DFT results

LAK predicts that Nb6IrPt in Pm-3 (remark: doubtful: it includes the strain energy of another functional's geometry) has a mixing energy relative to Nb3Pt and Nb3Ir in the Pm-3n structure of -0.396 meV atom⁻¹.